Q: What does DFT-r2SCAN give for As-doped Ge (Fd-3m, 6.8×10²⁰ cm⁻³, 1.56 at.% substitutional As) (periodic arrangement of neutral dopant atoms, undoped bulk r2SCAN cell dimensions, without spin-orbit coupling, E_CBM evaluated at L) (remark: not checked against measurements; the sampled k-points may miss some valleys)?
A: The Fermi level above the conduction band edge (undoped host with as many electrons in jellium) is 0.410 eV.

Q: What does transition-state theory on optB88-vdW//r2SCAN+rVV10 give for the reaction OH* + ethanedithiol → C2H5S2* + H2O (ethanedithiol = 1,2-ethanedithiol) on methyl-terminated amorphous SiO2 with residual OH (2.8 Si-CH3 and 1.4 OH per nm²), a model of SiOCH (in-plane cell area 1.45 nm², pressure of the gas 10 Pa) (remark: r2SCAN+rVV10 missed its lab check on sticking probabilities; a lower path may exist; one patch of a glass that a learned potential made; the slab may have a lower form; with estimated vibrations)?
A: The log10 of the net rate per site in s⁻¹, ignoring competing reactions (150 °C) is -10.9, the log10 of the net rate per site in s⁻¹, ignoring competing reactions (250 °C) is -8.9, the log10 of the net rate per site in s⁻¹, ignoring competing reactions (350 °C) is -7.5 and the log10 of the net rate per site in s⁻¹, ignoring competing reactions (450 °C) is -6.5.

Q: What does r2SCAN with a full core hole give for an O atom (neighbours Zn at 1.93 Å (which has 4 O), Zn at 2.02 Å (5 O), Zn at 2.05 Å (4 O), In at 2.12 Å (5 O)) in non-crystalline In–Ga–Zn oxide with [In]:[Ga]:[Zn] = 1:3:6 (non-defective cell, melt-quench realization 3, spectrum broadened by 1 eV, photon energies calibrated using the experimental ZnO peak) (remark: not checked against measurements; a learned potential made the glass)?
A: The peak cross-section of the O K-edge absorption (1st of 3 peaks) is 0.88 Mb, the peak cross-section of the O K-edge absorption (2nd of 3 peaks) is 0.76 Mb and the peak cross-section of the O K-edge absorption (3rd of 3 peaks) is 0.69 Mb.

Task: estimate the LDA on PBEsol geometries result for randomly placed W atoms on Si sites in W5Si3 (I4/mcm) (6.2 per 100 lattice sites, or 17% of the Si sites).
Answer: density of states at the Fermi level 0.59 states/(eV atom)